{"formula": "Al₄SiO₈", "sg": "No. 12", "case": "neutral oxygen self-interstitial (Oᵢ), 26-atom cell", "xc": "HSE06@PBE", "theoretical width of the largest electronic gap close to EF [eV]": 6.404, "theoretical highest occupied to lowest unoccupied eigenvalue gap [eV]": 6.404, "measured": "undoped Al4SiO8 (mullite, Pbam): band gap = 7.7 eV (single crystal, electron energy loss)"}
{"formula": "MnFeB2", "case": "(100) film, about 7 Å thick (on the ordered crystal's own axes), with Ru for the outermost Fe", "xc": "DFT (PBE)", "electronic density of states near the Fermi level (within about 0.2 eV) [states/eV per atom]": 0.418, "degree of spin polarisation around EF [%]": -54.61, "maximum site-projected spin moment [μ_B]": 3.119}